Simulation summary

La4Ga2Al4SnGe (Imm2)
functional: DFT-r2SCAN
remark: doubtful: the cell and its end members may not have kept one structure
enthalpy of mixing ΔH_mix from the P-6m2 end members La2GaAl2Ge and La2GaAl2Sn: -0.845 meV/atom